Calculated properties

Ru3PtPdNi [Pmm2]; r2SCAN; electronic DOS in a window of about ±0.2 eV centered on the Fermi energy 1.412 states/eV per atom
H₃Cu₂O₃Cl [R3̄m, #166], (101̄0) plane strained biaxially by +2.4%; r2SCAN; electronic DOS in a window of about ±0.4 eV centered on the Fermi energy 0.356 states/eV per atom; elastic strain energy 1.419 meV atom⁻¹; average in-plane stress (tensile positive) 1.415 GPa
InGa₄AlP₆ [R3, #146]; PBE; calculated direct gap Eg,dir 1.361 eV
NbWO₄ [Cmmm, #65], under uniaxial strain of -1.6% in the [100] direction; PBE; largest Nb–ligand distance in the first coordination shell 2.066 angstrom; average strain perpendicular to the loading direction 0.328 %
BeCl₂ [P3̄m1, #164]; LDA; Voigt–Reuss–Hill shear modulus 17.65 GPa; polycrystalline Young's modulus (Hill) 45.38 GPa; relative total energy (Ibam phase taken as zero) 172.8 meV atom⁻¹; Voigt-Reuss-Hill Poisson ratio ν_VRH 0.285
Zn3TlPAs2 [P-6m2], +0.5% biaxial strain in the (0001) plane; PET-OMat-S (machine-learned potential); volume 22.5 Å3/atom
In₄B₂P₃Sb₃ [P3m1, #156]; LDA (remark: doubtful: it includes the strain energy of another functional's geometry); formation enthalpy 0.13 eV/atom
Mg₄Hg₂SeSTe₄ [C2, #5]; PBEsol; average electron effective mass 0.12 m_0
NbMoSe₄ [Cm, #8], under uniaxial strain of +0.75% in the [100] direction; r²SCAN+D3(BJ); lattice parameter a 12.90 angstrom; b lattice parameter 3.387 angstrom; c 5.870 angstrom; crystal density 6.618 g/cc; average nearest-neighbor distance ⟨dNN⟩ 2.546 angstrom; shortest bond length from Nb to its first coordination sphere 2.569 angstrom
HfSnGe₂O₈ [Cmmm, #65]; SevenNet-0 (machine-learned potential) (remark: without LO-TO splitting); ω_max(Γ) 779 cm-1
Ta₃TiVC₅ [I4mm, #107]; PBE; volume 10.7 Å3/atom
GeHfO₄ [P2₁, #4]; r2SCAN; average electron effective mass 0.71 m_0
cubic SrTiO3 [Pm-3m], -0.8% biaxial strain in the (001) plane; rigid-ion Morse (force field); elastic strain energy 1.270 meV atom⁻¹; average in-plane stress (tensile positive) -2.134 GPa
PtNiGeSi [Pm, #6]; PET-OMat-S (machine-learned potential); formation enthalpy -0.47 eV/atom
Ga2Al3P3As2 [Cm]; PBE+D3 (remark: doubtful: it includes the strain energy of another functional's geometry); formation enthalpy -0.51 eV/atom
SnSi2CGe2 [P3m1]; PBEsol; formation enthalpy 0.27 eV/atom